First-principles data

MoNbN2 (P63/mmc), point defect F(N), x_F = 25% by r²SCAN → N(E) within ~0.4 eV of E_F 0.357 states/eV per atom
V5Se4 (I4/m), point defect Si(V) (12-fold site), x_Si = 20% by HSE12 → N(E) within ~0.4 eV of E_F 0.309 states/eV per atom
Al2CuPtRu2 (P4/mmm) by r2SCAN+SOC → N(E) within ~0.4 eV of E_F 0.791 states/eV per atom
Pt3Al (Pm-3m) by GGA-PBEsol → N(E) within ~0.4 eV of E_F 0.577 states/eV per atom, Voigt–Reuss–Hill shear modulus 107.2 GPa, VRH-averaged elastic modulus E 281.9 GPa, elastic stiffness constant C11 361.2 GPa, elastic stiffness constant C12 199.3 GPa, elastic stiffness constant C44 129.4 GPa